Calculated properties

Crystal	Space group	System	Functional	Remark	Result
formation of SiN(C(CH3)(NCH(CH3)2))(CH(CH3)2)* and Cl* from SiClN(C(CH3)(NCH(CH3)2))(CH(CH3)2)* on the CoSi2(110) surface terminated by Co and Si atoms	-	-	optB88-vdW//rev-vdW-DF2	the same calculation in rev-vdW-DF2 missed its lab check; an earlier saddle may be higher; no saddle was found on the path	energy of the proposed path's top above the adsorbed reactant 0.54 eV
the second transition state in the aqueous cleavage of the Ti-O bond of Ti(OH)3-OSi(OH)3 (a cluster model of a silicate of Ti) by H2O2 (keeping its O-O bond)	-	3 further explicit waters, etchant at 1 mol/L, a path on which the metal first binds the new group; at this point: H transfer	ωB97M-V/SMD//B3LYP-D4	-	Ti-O Wiberg bond order (bond to the leaving group) 0.87; intrinsic atomic orbital charge on the central Ti 1.52 e; intrinsic atomic orbital charge on the leaving O -0.91 e
the reaction RhCp(CO)2* → Rh(CO)2* + (Cp)* on Rh(100)	-	-	harmonic transition-state theory on rev-vdW-DF2	this method missed its lab check on barriers	log10 of the backward rate constant in s⁻¹ (300 °C, per site at unit coverages) 3.1; log10 of the reaction probability per collision from the gas (300 °C) 0.0
MgZn3Se4	P-43m	Rh-on-Mg substitution, atomically ordered alloy	DD-RSH-CAM	-	distance from the Rh atom to its nearest neighbour, Se (charge +2) 2.36 Å; displacement of the Rh atom from the lattice site (charge +2) 0.11 Å; distance from the Rh atom to its nearest neighbour, Se (charge +1) 2.43 Å; displacement of the Rh atom from the lattice site (charge +1) 0.00 Å; distance from the Rh atom to its nearest neighbour, Se (charge 0) 2.51 Å; displacement of the Rh atom from the lattice site (charge 0) 0.01 Å
amorphous In-Ga-Zn oxide (In:Ga:Zn = 2:1:1)	-	In atom (bonded to 6 O; 3.65 Å from the defect) at an O vacancy (charge +2; the missing O was bonded to 2 In and 1 Ga; nearest metals In at 2.0 Å, In at 2.3 Å, Ga at 2.5 Å, In at 3.1 Å and In at 3.4 Å)	DFT (r2SCAN)	such values missed their lab check, which had only other elements; a learned potential made the glass; includes a lasting rearrangement of the glass	quadrupole coupling C_Q of ¹¹⁵In 112 MHz; field-gradient asymmetry η 0.43
densified a-SiO2	-	reaction Si-O + NH3 → Si-NH2 + H-O of one molecule with one Si-O bond, for one 1.65 Å Si–O bond chosen for its low-energy transition state, attacked Si coordinated by 4 O, leaving O by 2 Si, Si–O–Si angle 123°	r²SCAN+rVV10	barely checked against measurements; the glass is a bond-switching model; probably about 0.2 eV too low, to judge by coupled cluster on molecules	transition-state energy (relative to the free gas and the empty glass) 0.24 eV; activation barrier (from the molecule's lowest state beside the bond) 0.87 eV
gaseous GeEt2Cl2	-	name: dichlorodiethylgermane	G0W0@ωB97X-D3(BJ)//ωB97X-D3(BJ)	not checked against measurements	binding energy of occupied level 14 (counted from the highest, with levels of like energy grouped) 20.6 eV; binding energy of occupied level 15 (counted from the highest, with levels of like energy grouped) 21.1 eV; binding energy of occupied level 16 (counted from the highest, with levels of like energy grouped) 24.4 eV; binding energy of occupied level 17 (counted from the highest, with levels of like energy grouped) 24.4 eV; binding energy of occupied level 18 (counted from the highest, with levels of like energy grouped) 25.2 eV
O3 on p(2×2)-O/Pt(111), 0.25 ML O in fcc hollows	-	molecularly adsorbed at 0.94 per nm²	vdW-DF2	not checked against measurements; at best metastable, as a reacted form is lower in r2SCAN+rVV10; a bond of the surface opens	adsorption energy (negative if bound) -1.26 eV